First-principles data

[HSE06@PBE] In4Se3S [Cm], sheet, 1 layer (remark: doubtful): electron affinity = 4.12 eV
[SevenNet-l3i5 (machine-learned potential)] BaCu₂O₂ [I4₁/amd, tetragonal]: energy of formation = -1.34 eV/atom
[PBEsol] Sn₃PbSe₄ [Pm-3m, cubic]: volume = 26.8 Å³/atom
[PBEsol] CrB-type CaSi, (001) surface, 7.7-Å-thick slab: work function = 3.49 eV
[PBE] BaSb2O6 [P-31m], Y substituting for Ba, 1 in 6: lattice constant a = 5.415 Å, lattice constant c = 5.629 Å, mean distance from the doped site to its 6 nearest neighbours = 2.476 Å, change in volume per atom = -2.759 %
[HSE06+D3(BJ)] CdZn2SSe2 [Cm], (010) surface, 6.1 Å film: electron affinity = 3.56 eV
[PBE] Hf2NbTaTiC5 [Imm2]: density of states within about 0.4 eV of the Fermi level = 0.264 states/eV per atom
[PBE] FeCoNi [Imm2, orthorhombic], (100) surface, 5.0-Å-thick slab: calculated band gap = 0.00 eV
[PBE] coesite (SiO₂) [C2/c, monoclinic], phosphorus-on-oxygen substitution (site 3 of 5), 1/16 substitution: net spin moment of the cell = 1 μB, largest spin moment on one atom = 0.390 μB
[LDA] Al3InN4 [P-43m], neutral In vacancy, 32-atom cell: net spin moment of the cell = 3 μB, largest spin moment on one atom = 0.624 μB
[LDA] In₂PSb [P3m1, trigonal] (remark: without LO-TO splitting): top optical phonon = 300 cm-1
[PBE+U] BaTiO3 [Amm2], neutral F interstitial, 30-atom cell: net spin moment of the cell = 1 μB, largest spin moment on one atom = 0.452 μB
[PBE] NiH [Fm-3m], (001) surface, 7.4 Å film: surface energy = 1.23 J/m2
[PBEsol] Cd₃HgTe₄ [Cm, monoclinic], (010) surface, 9.2-Å-thick slab: electron affinity = 3.95 eV
[PBE] Hf₃TiN₄ [R-3m, rhombohedral], carbon-on-nitrogen substitution (next to 6 Hf), dopant: C, 6.25%: density of states within about 0.4 eV of the Fermi level = 0.326 states/eV per atom
[WC] Pd [Fm-3m, cubic] (remark: doubtful): density of states within about 0.4 eV of the Fermi level = 1.669 states/eV per atom